Task: estimate the LDA result for a 4-layer stack of WSe2 in AbA BaB AcA CaC stacking (sites lettered from the bottom, anions in capitals) (remark: not checked against measurements).
Answer: a (constrained to the monolayer lattice constant aML) 3.252 Å, change in electrostatic potential from the bottom vacuum to the top vacuum -65.1 mV and out-of-plane 2D polarization (positive upward) -0.576 pC/m

Q: What does r²SCAN+rVV10 give for R-stacked bilayer MoS₂ sliding from the AbA BcB to the AbA CaC configuration (under +2% biaxial strain, stacking listed bottom to top, anions in uppercase) (remark: not checked against measurements)?
A: The lattice constant set equal to that of the correspondingly strained monolayer is 3.235 Å, the change in the potential step ΔV = V(vacuum above) − V(vacuum below) is 120.5 mV, the 2D ferroelectric polarization (half the magnitude of the out-of-plane dipole change per area on switching) is 0.533 pC/m, the layer-layer binding energy is 21.02 meV Å⁻², the interlayer sliding barrier is 15.70 meV per unit cell and the activation energy per unit area for layer sliding is 1.732 meV Å⁻².